Calculations on a free-standing 0.49 nm thick (100) film of cubic PtAl2 [Fm-3m] (3 atomic layers, both faces Al-terminated, 300 K, current along [001]) with RPBE on rescaled r²SCAN geometries (remark: not checked against measurements) yield a ballistic conductance per unit width G/W of 4.94 G₀/nm, a ballistic conductance normalised to cross-sectional area of 0.768 ×10¹⁵ S/m², a Sharvin conductance per unit area relative to the bulk value of 0.855 and a σ/σ_bulk in the constant relaxation time approximation with τ = τ_bulk of 0.824.

With r²SCAN, we obtain for a free-standing 0.78 nm thick (10-11) film of hexagonal NbSi2 [P6222] (20 atomic layers, both faces Si-terminated and cut 0.67 Å above the next Si layer, 300 K, current along [1-210]) (remark: not checked against measurements; partly reconstructed from the ideal cut) a ballistic conductance per width G/W at -0.2 eV relative to the Fermi level of 1.85 G₀/nm, a ballistic conductance per width G/W at -0.1 eV relative to the Fermi level of 1.32 G₀/nm, a ballistic conductance per width G/W at +0.1 eV relative to the Fermi level of 1.70 G₀/nm and a ballistic conductance per width G/W at +0.2 eV relative to the Fermi level of 1.18 G₀/nm.

Calculations on a free-standing 3.02 nm thick (0001) film of MoP [P-6m2] (19 atomic layers, both faces Mo-terminated, with 5.5 F atoms/nm² adsorbed in an ordered layer on the top face, 300 K, current along [1-100]) with r²SCAN (remark: not checked against measurements) yield a ballistic conductance per unit width G/W of 22.0 G₀/nm, a ballistic conductance normalised to cross-sectional area of 0.564 ×10¹⁵ S/m², a Sharvin conductance per unit area relative to the bulk value of 0.951, a σ/σ_bulk in the constant relaxation time approximation with τ = τ_bulk of 0.619 and a ballistic conductance relative to the clean film along the same crystal direction of 0.973.